Calculated properties

CuNiPtSn [Pmmm] / r2SCAN / imaginary part of the interband dielectric function at 3 eV: 12 / imaginary part of the interband dielectric function at 5 eV: 8.0
Mg3ScZn8 [R3m] / r2SCAN / imaginary part of the interband dielectric function at 0.5 eV: 155 / imaginary part of the interband dielectric function at 0.75 eV: 87 / imaginary part of the interband dielectric function at 1 eV: 56 / imaginary part of the interband dielectric function at 1.25 eV: 48 / imaginary part of the interband dielectric function at 1.5 eV: 38 / imaginary part of the interband dielectric function at 2 eV: 29
IrNdSi [P213] / r2SCAN / imaginary part of the interband dielectric function at 0.5 eV: 21 / imaginary part of the interband dielectric function at 0.75 eV: 27 / imaginary part of the interband dielectric function at 1 eV: 25 / imaginary part of the interband dielectric function at 1.25 eV: 23 / imaginary part of the interband dielectric function at 1.5 eV: 30 / imaginary part of the interband dielectric function at 2 eV: 22
Au12Cu5Sr2 [R-3m] / r2SCAN / imaginary part of the interband dielectric function at 0.5 eV: 96 / imaginary part of the interband dielectric function at 0.75 eV: 40 / imaginary part of the interband dielectric function at 1 eV: 25 / imaginary part of the interband dielectric function at 1.25 eV: 21 / imaginary part of the interband dielectric function at 1.5 eV: 19 / imaginary part of the interband dielectric function at 2 eV: 8.4
AuRhTaZn [P4mm] / r2SCAN / imaginary part of the interband dielectric function at 0.5 eV: 84 / imaginary part of the interband dielectric function at 0.75 eV: 39 / imaginary part of the interband dielectric function at 1 eV: 42 / imaginary part of the interband dielectric function at 1.25 eV: 43 / imaginary part of the interband dielectric function at 1.5 eV: 28 / imaginary part of the interband dielectric function at 2 eV: 19
La3N4P2Ta2 [I4/mmm] / r2SCAN / imaginary part of the interband dielectric function at 3 eV: 9.7 / imaginary part of the interband dielectric function at 5 eV: 7.5
AsInPt5 [P4/mmm] / r2SCAN / imaginary part of the interband dielectric function at 3 eV: 14 / imaginary part of the interband dielectric function at 5 eV: 6.9
Pd3Bi [P63/mmc] / r2SCAN / imaginary part of the interband dielectric function at 3 eV: 12 / imaginary part of the interband dielectric function at 5 eV: 6.9